hydroxylated α-cristobalite SiO2(101) (single silanols, 4.9 OH/nm²), band of the Si-O stretch of OH bonded to Hf and Si (mixed with the torsion of OH bonded to Si; 2 modes per cell) at the reacting site before the step Hf-O-H* + TiCl4 → Hf-O-TiCl3* + HCl (earlier: HfCl4 binds at O-H and loses Cl as HCl, then H2O replaces the grafted group's Cl with OH, releasing HCl (three times)), 1.6 nm² supercell by DFT (PBEsol) (remark: not checked against measurements) → infrared intensity (per cell, field normal to the surface) 22 km/mol